Calculated properties

Formula  System  Functional  Remark  Result
β-Si3N4(0001) slab with surface densities of 6.0 nm⁻² for Cl and 6.0 nm⁻² for NH  reaction MoCl5 → MoCl4(Cl)* + Cl* (in which the surface's Si-Cl bond parts, with what it took from the surface in brackets), 1.50 nm² cell  rev-vdW-DF2//r2SCAN+rVV10  not checked against measurements  ΔE, separated reactants → adsorbed products -0.31 eV
amorphous Al2O3 with 7.2×10¹⁴ OH/cm²  reaction SiPh(OMe)3 → SiPh(OMe)2* + OMe* (with one of the surface's OH pulled off it and onto the Si, so that the unit has no bond to the surface; SiPh(OMe)3 = trimethoxy(phenyl)silane), 2.22 nm² cell  ωB97M-V//r2SCAN+rVV10  not checked against measurements; a product has no bond to the surface, and might desorb; one patch of a glass that a learned potential made; the slab has a lower form  ΔE, separated reactants → adsorbed products -1.20 eV
molybdenum (110) surface with an ordered (2×1) oxygen adlayer in three-fold hollows at half-monolayer coverage  reaction Hf(NMe2)4 → C8H23HfN4* + H* (by C-H scission, on the surface's metal atoms; Hf(NMe2)4 = tetrakis(dimethylamido)hafnium) at a full inhibitor layer of butanethiol (bound by BuSH → C4H9S* + ½ H2; 5.0 per nm²), less one molecule per cell,, 1.82 nm² cell  rev-vdW-DF2//r2SCAN+rVV10  not checked against measurements; a product has no bond to the surface, and might desorb; the inhibitors move aside, over an unknown barrier; the reference layer relaxed to a lower form  ΔE, separated reactants → adsorbed products 0.62 eV
amorphous MoO3 with 4.1 OH per nm² (a model of molybdenum's native oxide)  reaction O-H* + Ru(EtCp)2 → O-Ru(EtCp)* + EtCpH (Ru(EtCp)2 = bis(ethylcyclopentadienyl)ruthenium) at a full inhibitor layer of butylphosphonic acid (bound by BuPO3H2 + OH* → PC4H10O3* + H2O; 3.4 per nm²), less one molecule per cell,, 1.46 nm² cell  HSE06-D3(BJ)//r2SCAN+rVV10  not checked against measurements; a spectator ligand has slipped on or left its metal; a structure isn't fully relaxed; its electronic state is in doubt; one patch of a glass that a learned potential made; the reference layer relaxed to a lower form  ΔE, separated reactants → adsorbed products 1.74 eV
amorphous HfO2 with 6.7×10¹⁴ OH/cm²  reaction C2H6ClOSi* + H* → C2H7ClOSi at a full inhibitor layer of dichlorodimethylsilane (bound by SiMe2Cl2 + H* → SiC2H6Cl* + HCl; 3.3 per nm²), 1.19 nm² cell  rev-vdW-DF2//r2SCAN+rVV10  r2SCAN+rVV10 missed its lab check on layers' densities and losses; one patch of a glass that a learned potential made  E_rxn, adsorbed final state 0.46 eV; reaction energy to the separated products 1.26 eV; energy of desorption of the volatile product 0.80 eV
pristine TiN(100)  reaction TiI4 → TiI3* + I* at a full inhibitor layer of aniline (bound by aniline → C6H6N* + ½ H2; 4.5 per nm²), less one molecule per cell,, 1.78 nm² cell  optB88-vdW//r2SCAN+rVV10  not checked against measurements  ΔE, separated reactants → adsorbed products -1.07 eV
bare cubic TaN(100), distorted  reaction Ru(acac)3 → Ru(acac)2* + acac* (Ru(acac)3 = tris(acetylacetonato)ruthenium), 1.54 nm² cell  r2SCAN+rVV10  not checked against measurements; a structure isn't fully relaxed; its electronic state is in doubt; the ideal slab's distortion is peculiar to this cell  annealed-surface reaction energy, separated reactants to adsorbed products -8.73 eV
dimerized (100) face of Si0.5Ge0.5 (2×1 reconstruction, every dimer atom singly Cl-terminated)  reaction Cl* + Si3H8 → SiH3* + SiH2(SiH3)Cl, 1.22 nm² cell  ωB97M-V//r2SCAN+rVV10  not checked against measurements; one random arrangement of the alloy  ΔE, separated reactants → adsorbed products -1.10 eV; ΔE_rxn (separated reactants → separated products) -0.74 eV; energy of desorption of the volatile product 0.36 eV